Simulation summary

r²SCAN gives K2Na2ZrSe4 in C2/m (remark: doubtful) a mean electronic relative permittivity of 4.975 and a long-wavelength refractive index (mean over directions) of 2.231. GGA-PBEsol gives Na<sub>2</sub>CaMgAs<sub>2</sub> in P-4m2, No. 115 (remark: doubtful) a mean electronic relative permittivity of 7.670 and a long-wavelength refractive index (mean over directions) of 2.769. r2SCAN+D3(BJ)-ATM gives Sc2InAl2N5 in C2/m a mean electronic relative permittivity of 7.040 and a long-wavelength refractive index (mean over directions) of 2.653. Measurements on CdTe (F-43m) find an electronic permittivity of 7.3 (single crystal, 293 K, polished on pitch, infrared reflectivity) and a refractive index of 2.74 (at 1550 nm). r²SCAN predicts that cadmium telluride in R3m, No. 160 (remark: doubtful) has a mean electronic relative permittivity of 7.412 and a long-wavelength refractive index (mean over directions) of 2.723. r²SCAN gives AgLiZnTe<sub>2</sub> in P3m1, No. 156 (in the NaLiZnTe<sub>2</sub> lattice) (remark: doubtful) a mean electronic relative permittivity of 7.875 and a long-wavelength refractive index (mean over directions) of 2.806. BLYP predicts that CsNaIn<sub>2</sub>Br<sub>4</sub> in P2/m, No. 10 has a mean electronic relative permittivity of 3.694 and a long-wavelength refractive index (mean over directions) of 1.922. Experimentally, unstrained BaFCl (tetragonal, P4/nmm) has a refractive index of 1.64 (single value). HLE16 predicts that matlockite-type BaFCl in P4/nmm (+2.4% shear strain between [001] and [110]) has a mean electronic relative permittivity of 2.464 and a long-wavelength refractive index (mean over directions) of 1.570. GGA-PBEsol gives Zn3CdSSeTe2 in No. 8 (remark: doubtful) a mean electronic relative permittivity of 8.242 and a long-wavelength refractive index (mean over directions) of 2.871. GGA-PBEsol gives Ag<sub>4</sub>SrPbO<sub>4</sub> in C2, No. 5 a mean electronic relative permittivity of 7.203 and a long-wavelength refractive index (mean over directions) of 2.684. GGA-PBEsol gives KRbRuO2Cl4 in I-4m2 a mean electronic relative permittivity of 3.134 and a long-wavelength refractive index (mean over directions) of 1.770. r2SCAN+D3(BJ) gives Sc<sub>3</sub>In<sub>2</sub>GaN<sub>6</sub> in P3m1, No. 156 (strained +2.25% in shear between [1-100] and [0001]) a mean electronic relative permittivity of 6.262 and a long-wavelength refractive index (mean over directions) of 2.502. AM05 gives K<sub>2</sub>MgGeSe<sub>4</sub> in I-42m, No. 121 a mean electronic relative permittivity of 5.148, a long-wavelength refractive index (mean over directions) of 2.269 and a birefringence (extraordinary less ordinary index) of 0.178. r2SCAN+D4 predicts that MgK<sub>2</sub>ZnH<sub>4</sub>F<sub>2</sub> in I4/mmm, No. 139 has a mean electronic relative permittivity of 3.064 and a long-wavelength refractive index (mean over directions) of 1.750. GGA-PBEsol predicts that In2Al3N5 in R3m (at 15 GPa) (remark: doubtful) has a mean electronic relative permittivity of 5.737 and a long-wavelength refractive index (mean over directions) of 2.395. GGA-PBEsol gives Ba2CN2Br2 in C2/m a mean electronic relative permittivity of 3.503 and a long-wavelength refractive index (mean over directions) of 1.872. GGA-PBEsol gives Fr2KLaI6 in Fm-3m a mean electronic relative permittivity of 3.340, a long-wavelength refractive index (mean over directions) of 1.828 and a birefringence (extraordinary less ordinary index) of 0.000.